Computed values

According to HSE06-D3(BJ)//r²SCAN+rVV10, Mo(CO)6 adsorbed on silicon (100) surface, 2×1 dimer reconstruction, with one chlorine atom on each dimer atom (1.18 nm² surface unit cell) (remark: not checked against measurements) has an adsorption energy for molecular (undissociated) adsorption, negative if favourable of -0.38 eV.

According to HSE06 + Boltzmann transport with a constant relaxation time, ZrPtAl (#190) (geometry optimized at the r²SCAN level) (remark: the same calculation in r2SCAN missed its lab check on Hall coefficients for a constant mean free path; so anisotropic that a polycrystal's value can lie far from the mean) has an ordinary RH at 295 K (H ∥ a, low-field limit, negative if electron-like) of -1.32 ×10⁻¹⁰ m³/C, a 295 K low-field ordinary Hall coefficient (B along c, electrons negative, holes positive) of 27.9 ×10⁻¹⁰ m³/C and a directionally averaged low-field Hall coefficient R0 at T = 295 K of 8.42 ×10⁻¹⁰ m³/C.